crystal	symmetry	functional	remark	magnetization M [μ_B/atom]
tetragonal indium aluminum antimonide InAl4Sb5	I-4	r2SCAN+rVV10	-	0.00
MgBe3O4	P-43m	DFT-r2SCAN	-	0.00
monoclinic cesium manganese iron oxide CsMn2FeO6	C2/m	r2SCAN+U	the magnetic order is undecided	0.10
hexagonal Mg3TeSe2	P63/mmc	r2SCAN+rVV10	-	0.00
monoclinic yttrium heptatantalate	Pm	DFT-HSE06	-	0.00
CaBeAlCN	P3m1	DFT-r2SCAN	-	0.00
rock-salt manganous oxide	-	r2SCAN+U	-	0.00
tetragonal TaMo2B3O12	I41/amd	r2SCAN+U	-	0.00